VO2 in I4/m, (100) surface, 5.0 Å film; DFT (r2SCAN); DOS within ~0.2 eV of EF 0.222 states/eV per atom; spin polarization near the Fermi level 100 %; largest atomic spin magnetic moment 1.212 Bohr magnetons
Sn4ZnNi2 in C2/m; DFT (r2SCAN); calculated band gap 0.0 eV
Al2ZnPtCa in I4mm, neutral oxygen at an interstitial site (O_i), 25-atom supercell, referenced to the pure elements; DFT-PBEsol; formation energy -3.4 eV
Zn2Ag2CaBa in P-3m1, (11-20)-oriented surface, thickness t = 4.7 Å; GAM (remark: doubtful); DOS within ~0.2 eV of EF 0.808 states/eV per atom
Mo3TiS2Te6 in Pm, substitutional iron on the molybdenum site (Fe_Mo) (next to 2 S and 4 Te), sublattice concentration 1/6; DFT (LDA) (remark: doubtful: it includes the strain energy of another functional's geometry); ΔE_sub 1.7 eV
Sc4P3Se in Pm-3m; MACE-MPA-0 (machine-learned potential); incompressibility 96 GPa
Rh2NiAl4 in R-3m; HSEsol; DOS within ~0.2 eV of EF 0.227 states/eV per atom
ScAsTe in Pnma; DFT-PBEsol; mean atomic volume 22 Å³ per atom
LaIrAuGa2 in P4/nmm, (100) surface, 4.3 Å film; DFT (r2SCAN); DOS within ~0.2 eV of EF 0.428 states/eV per atom
Al2Ca4N in I41/amd; DFT (r2SCAN); ΔEf -0.6 eV per atom
SrRu2Ge2 in I4/mmm, (100) surface, 4.3 Å film; TASK; DOS within ~0.2 eV of EF 0.793 states/eV per atom
Pd5MnMg4 in P4/mmm, (110)-oriented surface, thickness t = 4.3 Å; hybrid DFT (HSE06) (remark: not the ground state); spin polarization near the Fermi level -6.32 %; largest atomic spin magnetic moment 4.540 Bohr magnetons
AlPdIrZr in F-43m, (110)-oriented surface, thickness t = 6.7 Å; DFT (r2SCAN); E_vac − EF 4.1 eV
InLaMgSr, (110)-oriented slab, ~14 Å thick, outermost In replaced by Cd; vdW-DF2; DOS within ~0.2 eV of EF 1.019 states/eV per atom
Cu3Ge in I4/mmm, (100) surface, 14.7 Å film; DFT-PBEsol; E_vac − EF 4.8 eV [observed: Cu3Ge (ε1, orthorhombic, Pmmn): work function 4.47 eV (film, epitaxial on c-plane sapphire, average, calibrated against HOPG, KPFM)]
V3W6Cr2 in C2/m; hybrid DFT (HSE06) (remark: doubtful: it includes the strain energy of another functional's geometry); ΔEf 0.1 eV per atom